DFT results

[r2SCAN+rVV10] Ge(100)-(2×1):Br with one Br per dimer atom, etch step (*Ge)GeBr3 + HBr(g) → *GeH + GeBr4(g) (HBr breaking the last Ge-Ge back bond; once the site has reacted with 2 HBr), 1.28 nm² supercell (remark: includes the strain of a crowded layer; may include the relief of strain in an etched pit): length of the new Ge-H bond in the product = 1.53 Å